First-principles data

1. CH3C(CH2)N(ads) → CH2C(CH2)N(ads) + H(ads) on Si-terminated TaSi2(10-12): rev-vdW-DF2 (remark: not checked against measurements; the surface itself rearranges) reaction energy (each species adsorbed separately) 0.41 eV
2. amorphous In2O3, O atom (neighbours In at 2.08 Å (which has 5 O), In at 2.14 Å (6 O), In at 2.18 Å (6 O), In at 2.41 Å (6 O)), defect-free, quenched sample 1: LAK ΔSCF on r²SCAN geometries (remark: not checked against measurements; a learned potential made the glass) core-level O 1s binding-energy shift (relative to its element's mean in the defect-free film) 0.78 eV